{"compound": "CaLaPTe", "space_group": "R3m", "system": "(11-20) surface", "method": "DFT (r2SCAN)", "remark": "on (11−20), next to La and P", "barrier to splitting gaseous H2 in r2SCAN [eV]": 0.08, "barrier to splitting adsorbed H2 in r2SCAN [eV]": 0.25, "transition-state energy for splitting H2 in r2SCAN [eV]": 0.08}